near-interface H interstitial at coherently strained Al<sub>0.5</sub>Ga<sub>0.5</sub>N on GaN(0001), 5.1 Å into the GaN from interface 2, the N face, (000-1), of GaN against Al0.5Ga0.5N, bonded to 1 N at charge +1, bonded to 3 Ga at charge -1 by TASK (remark: one site in one model; shallow levels aren't counted; its depth differs with its charge) => stable charge state q at E<sub>F</sub> = E<sub>V</sub> (GaN) 1 e, most stable defect charge when the Fermi energy is at the bottom of the GaN conduction band -1 e
F on N's site with added H near the interface of Si3N4 on the polar faces of GaN, 3.2 Å into the GaN from interface 1, the Ga face, (0001), of GaN against Si3N4 by hybrid DFT (HSE06) (remark: one site in one model; shallow levels aren't counted; its depth differs with its charge) => stable charge state q at E<sub>F</sub> = E<sub>V</sub> (GaN) 3 e, most stable defect charge when the Fermi energy is at the bottom of the GaN conduction band 1 e